Computed values

(1 1 1) L12 NiFe₃ surface, film 4.1 angstroms in thickness; DFT (PBEsol); density of states within about 0.2 eV of the Fermi energy: 1.145 states/eV per atom; DOS spin polarization near E_F: -70.72 %; maximum local spin moment: 2.684 Bohr magnetons
PdTiMoS6 in Cm, sheet, 3 layers; DFT (PBE); density of states within about 0.2 eV of the Fermi energy: 0.219 states/eV per atom
Ti3CN2 in P-3m1, (10-10) surface, 5.2 Å film; DFT (PBE) (remark: doubtful: the average over energy may be far from the value at the Fermi level itself, and can even change the other way); density of states within about 0.2 eV of the Fermi energy: 0.477 states/eV per atom
(1 1 0) CsCl-type CuY surface, film 9.7 angstroms in thickness; DFT (r2SCAN); density of states within about 0.2 eV of the Fermi energy: 0.792 states/eV per atom
VSSe in P63mc, sheet, 1 layer; DFT-LDA (remark: doubtful); density of states within about 0.2 eV of the Fermi energy: 0.886 states/eV per atom
3R-Ta₂CS₂, atomically thin sheet, 2-layer; DFT (PBE); density of states within about 0.2 eV of the Fermi energy: 0.259 states/eV per atom
Li3Sb in Pm-3m, (111) surface, 9.5 Å film; DFT-LDA; density of states within about 0.2 eV of the Fermi energy: 0.421 states/eV per atom
TiSi2, (001) film, about 7 Å thick, with Al for the outermost Si; WC; density of states within about 0.2 eV of the Fermi energy: 0.851 states/eV per atom
TiAu2 in I4/mmm; DFT (PBEsol); density of states within about 0.2 eV of the Fermi energy: 0.620 states/eV per atom; mean Fermi speed: 2.043 10⁵ m/s; DOS spin polarization near E_F: 30.09 %; maximum local spin moment: 0.223 Bohr magnetons
Be-Co compound BeCo in Pm3̄m, (1 1 0) face, film 3.6 angstroms in thickness; DFT (PBEsol); density of states within about 0.2 eV of the Fermi energy: 1.262 states/eV per atom; DOS spin polarization near E_F: -67.86 %; maximum local spin moment: 1.060 Bohr magnetons
Co-Pt-Al compound CoPtAl₂ in Pmc2₁, (0 1 0) face, film 5.2 angstroms in thickness; DFT (PBE); density of states within about 0.2 eV of the Fermi energy: 0.635 states/eV per atom
BaSrMg2 in Cm; DFT (PBE); density of states within about 0.2 eV of the Fermi energy: 0.889 states/eV per atom; mean Fermi speed: 3.713 10⁵ m/s
(101̄0) NiAs-type PdSb surface, film 10.5 angstroms in thickness; DFT-LDA; density of states within about 0.2 eV of the Fermi energy: 0.621 states/eV per atom
(0001) D019 InTi₃ surface, film 7.1 angstroms in thickness; DFT (r2SCAN); density of states within about 0.2 eV of the Fermi energy: 2.029 states/eV per atom
(0 1 0) Nb₂AsP surface in Imm2, film 8.5 angstroms in thickness; DFT (PBEsol); density of states within about 0.2 eV of the Fermi energy: 0.715 states/eV per atom
(1 1 0) fluorite-type Ga₂Au surface, film 8.8 angstroms in thickness; PBE+D3 (remark: doubtful); density of states within about 0.2 eV of the Fermi energy: 0.365 states/eV per atom
Ir-Rh compound Ir₃Rh in I4/mmm, (1 0 0) face, film 3.8 angstroms in thickness; DFT (PBE); density of states within about 0.2 eV of the Fermi energy: 2.005 states/eV per atom
(1 1 0) zinc-blende TaC surface, film 5.1 angstroms in thickness; WC (remark: doubtful); density of states within about 0.2 eV of the Fermi energy: 0.274 states/eV per atom
PdNiGe₂ (palladium nickel germanide) in Pmn2₁, (1 0 0) face, film 7.0 angstroms in thickness; DFT (PBEsol); density of states within about 0.2 eV of the Fermi energy: 0.461 states/eV per atom
(0 0 1) ullmannite-type PdSbSe surface, film 12.6 angstroms in thickness; DFT (PBEsol); density of states within about 0.2 eV of the Fermi energy: 0.348 states/eV per atom
In6Sn in C2/m, (100) surface, 11.2 Å film; DFT (PBE); density of states within about 0.2 eV of the Fermi energy: 0.579 states/eV per atom
MnFeP₂ (manganese iron phosphide) in Pmn2₁, (0 1 0) face, film 15.5 angstroms in thickness; DFT (PBEsol); density of states within about 0.2 eV of the Fermi energy: 0.749 states/eV per atom; DOS spin polarization near E_F: -31.14 %; maximum local spin moment: 1.799 Bohr magnetons
Mn-Al compound MnAl in P4/mmm, (1 1 0) face, film 15.5 angstroms in thickness; DFT (PBEsol); density of states within about 0.2 eV of the Fermi energy: 0.657 states/eV per atom; DOS spin polarization near E_F: -15.49 %; maximum local spin moment: 2.675 Bohr magnetons
ThPd₂Si₂ (thorium palladium silicide), slab cut parallel to the (100) plane, around 10 angstroms thick, outermost palladium swapped out for iron; DFT-LDA (remark: doubtful); density of states within about 0.2 eV of the Fermi energy: 0.789 states/eV per atom